Q: What does r2SCAN give for a thin film exposing the (110) face of InSb (indium(III) antimonide) (about 9 Å thick, with phosphorus in place of the outermost antimony)?
A: The calculated band gap is 0.7 eV.